Simulation summary

1. atomic B on the W(100) surface, 1.2 B atoms/nm², most stable site: r2SCAN+rVV10 on rescaled rev-vdW-DF2 geometries (remark: the same calculation in rev-vdW-DF2 missed its lab check on pure metals) energy of adsorption per boron atom from BH3 gas with 3/2 H2 gas given off (negative for an exothermic process) -2.45 eV
2. SiH4* → SiH3* + H* over Si-terminated tetragonal WSi2(112) in the presence of 4.0 N(CH3)2 per nm², 1.24 nm² cell: optB88-vdW//rev-vdW-DF2 (remark: the same calculation in rev-vdW-DF2 missed its lab check on clean surfaces' barriers; it binds differently on the clean surface) transition-state destabilisation relative to the clean surface, both energies referenced to the gas (positive = less stable) 0.23 eV
3. zinc-blende InAs (F-43m), interstitial Zn, charge +2, no free-carrier scattering, 1e20 defects/cm³, 300 K, relaxation-time approximation: PBEsol (partly with r2SCAN force constants) + T-matrix and Boltzmann transport (remark: the same calculation in r2SCAN missed its lab check on dopants that give free carriers; the defect's scattering is probably a little low; the host's gap nearly or wholly closes in this functional) phonon frequency at 50% thermal conductivity accumulation 0.80 THz, phonon mean free path at 50% cumulative thermal conductivity 400 nm
4. amorphous Ga-Zn mixed oxide with a molar Ga-to-Zn ratio of 2:1, O atom (bonded to 2 Ga and 1 Zn; 3.60 Å from the defect) at an O vacancy (charge +2; the missing O was bonded to 3 Ga; nearest metals Ga at 2.5 Å, Ga at 3.3 Å, Zn at 3.3 Å, Zn at 3.4 Å and Ga at 3.5 Å): HSE06 on r2SCAN geometries (remark: such values missed their lab check; a learned potential made the glass; includes a lasting rearrangement of the glass) C_Q(¹⁷O) 4.67 MHz
5. bare (111)-oriented Ir, band of the wag of SiH2 bonded to three Ir (mixed with the in-plane vibration of H bonded to three Ir; one mode per cell) at the reacting site before the step SiH3* → SiH2* + H* (earlier: SiH4 dissociates at its bond to H), 1.0 nm² cell: r2SCAN+rVV10 (remark: not checked against measurements; one H had left the Si atom beforehand, which the equation doesn't show) integrated IR absorption intensity per cell, polarised along the surface normal 1.8 km/mol
6. CCO* → C2* + O* on Rh(111) precovered with 3.0 CHC/nm², 1.01 nm² cell: harmonic transition-state theory on r2SCAN+rVV10//rev-vdW-DF2 (remark: the same calculation in rev-vdW-DF2 missed its lab check on clean surfaces' barriers; the slab's lower magnetic state isn't used) log10 of the forward rate constant in s⁻¹ at 200 °C -16.7, log10 of the forward rate constant in s⁻¹ at 300 °C -11.6, log10 of the forward rate constant in s⁻¹ at 400 °C -8.0, log10(k_rev/s⁻¹) at 300 °C, per site at unit coverages -1.9
7. aqueous Ti–N bond scission via acid hydrolysis with H3O⁺ in a Ti(OH)3-NHTi(OH)3 cluster representing the oxidized surface of titanium nitride, 3 further explicit waters, etchant at 1 mol/L, hydrolysis: ωB97M-V/SMD//B3LYP-D4 (remark: this method missed its lab check; rough, as its top isn't a saddle; the metal has fewer neighbors than in many solids, so may react far more easily than its film; the metal may hold too few waters; ωB97M-V's barriers on metals are below measured ones; forms with a further bridge, which can be much lower, were left out) gas-phase electronic component of the free-energy barrier at 25 °C 33.9 kJ/mol, continuum solvation contribution to the Gibbs energy of activation at 25 °C 6.3 kJ/mol, ZPE contribution to ΔG‡ at 25 °C -9.0 kJ/mol, ΔH‡_thermal (25 °C, excl. ZPE) 0.1 kJ/mol, −TΔS contribution to ΔG‡ at 25 °C -1.1 kJ/mol
8. gallium monoarsenide (F-43m), substitutional Ge on the As site at the As core of the undissociated 60° dislocation, Burgers vector 1/2⟨110⟩, line along ⟨110⟩, glide plane (111), core structure: glide set, with a 5/7 ring and a single period, one defect per 16.0 Å of line: DFT-r2SCAN (remark: this method missed its lab check in Si; includes the potential of a charged line, which depends on the cell) segregation energy from the bulk (charge state -1) to the dislocation core (charge state +1), Fermi level at mid-gap, sign chosen so that positive means attraction 0.64 eV, dislocation binding energy of the defect with charge -1, positive if attractive 0.23 eV
9. interstitial H at the (-111) twin boundary in monoclinic HfO2, charge -1, one solute atom per 1.32 nm²: DD-PBE0 (remark: not checked against measurements; no finite-size charge correction; the two grains differ in potential) segregation energy for the energetically preferred site, interstitial solute in bulk HfO2 as reference (negative = stable segregation) -1.62 eV
10. heavily doped AlSb (F-43m) with 3.12% substitution of Sb by O ([O] = 5.4×10²⁰ cm⁻³), periodic array of neutral dopants, at the undoped r2SCAN+rVV10 lattice, site symmetry 3m, no spin-orbit coupling: TASK on r2SCAN geometries (remark: not checked against measurements) electron–dopant coupling strength (RMS matrix element × cell volume, Δk = 1.02 Å⁻¹, 0.02 eV from the CB edge) 110 eV Å³
11. rhombohedral BaTiO3 (R3m), Si on Ti's site: DFT-r2SCAN Q_Bader(Si), q = 0 3.27 e
12. diamond(100)(2×1) with each dimer atom capped by one H, etch step (*C)2(*CH)CH + Br(g) → (*C)2(*CH)C• + HBr(g) (Br• taking H), 1.01 nm² cell: HSE06-D3(BJ)//r2SCAN+rVV10 with a CCSD(T) cluster correction (remark: not checked against measurements; the gas has taken charge in one state, which semilocal DFT tends to put too low; without the halogen atom's spin-orbit coupling) adsorption energy E_ads prior to reaction, with negative values for exothermic adsorption -0.41 eV